Calculated properties

Within BEEF-vdW, Bi$_3$SbSe$_2$Te$_4$ (space group #6) is found to have a formation enthalpy of -0.28 eV/atom.
Within OFR2, C$_4$Hf$_5$S (space group #166) (remark: doubtful: it includes the strain energy of another functional's geometry) is found to have a formation enthalpy of -1.25 eV/atom.
Hf$_3$O$_{10}$Pb$_4$ (space group #139) was studied in LAK (remark: doubtful: it includes the strain energy of another functional's geometry), where its formation enthalpy equals -2.68 eV/atom.
HgPb$_3$S$_5$Sn (space group #160) was studied in PBEsol, where its formation enthalpy equals -0.42 eV/atom.
HfP$_4$Zr$_3$ (space group #187) (P$\bar{6}$m2 site ordering, fraction of unlike pairs = 15%) was studied in PET-OMat-S (machine-learned potential), where its formation enthalpy equals -1.39 eV/atom.
Within HSE06, AsGaHNa (space group #186) is found to have a formation enthalpy of -0.42 eV/atom.
Within TM, HfO$_6$SiSn$_2$ (space group #146) (remark: doubtful: it includes the strain energy of another functional's geometry) is found to have a formation enthalpy of -2.39 eV/atom.
Within MACE-MPA-0 (machine-learned potential), WCr2PtC (space group P4/mmm) is found to have a formation enthalpy of -0.14 eV/atom.
Pt4NiHg (space group P4/mmm) was studied in LDA, where its formation enthalpy equals -0.02 eV/atom.
Within r2SCAN, C$_4$MoSiTi$_2$ (space group #156) is found to have a formation enthalpy of -0.09 eV/atom.
Within RPA@r2SCAN, PbTi$_5$ (space group #65) is found to have a formation enthalpy of -0.08 eV/atom.
Within LDA, C$_{20}$H$_{13}$Br$_2$As (space group #2) (remark: doubtful: it includes the strain energy of another functional's geometry) is found to have a formation enthalpy of 0.04 eV/atom.
GeNi$_2$Zr (space group #194) was studied in LDA (remark: doubtful: it includes the strain energy of another functional's geometry), where its formation enthalpy equals -0.70 eV/atom.
Within rev-vdW-DF2, As$_2$PbS$_4$ (space group #166) is found to have a formation enthalpy of -0.29 eV/atom.
Within LDA, O$_3$PbZn (space group #155) is found to have a formation enthalpy of -1.45 eV/atom.
N$_5$Nb$_3$WZr (space group #44) was studied in PET-OMat-S (machine-learned potential), where its formation enthalpy equals -0.92 eV/atom.
CuO$_8$V$_3$ (space group #12) was studied in r2SCAN+D3(BJ) (remark: doubtful: it includes the strain energy of another functional's geometry), where its formation enthalpy equals -2.18 eV/atom.
CsKGe2As2 (space group P3m1) was studied in rSCAN, where its formation enthalpy equals -0.35 eV/atom.
Within PET-OMAD-S (machine-learned potential), As$_3$Ga$_5$PSb (space group #44) is found to have a formation enthalpy of -0.27 eV/atom.
Cl$_6$InNa$_3$ (space group #146) was studied in r2SCAN, where its formation enthalpy equals -1.82 eV/atom.
Ni$_6$SbTa (space group #123) was studied in TM, where its formation enthalpy equals -0.28 eV/atom.
S$_2$Sb (space group #12) was studied in r2SCAN+D3(BJ), where its formation enthalpy equals -0.33 eV/atom.
Within r2SCAN, NbAlF3 (space group Pm-3m) is found to have a formation enthalpy of -1.59 eV/atom.
Within r2SCAN+rVV10, SeSnTa$_2$Te$_5$ (space group #8) is found to have a formation enthalpy of -0.35 eV/atom.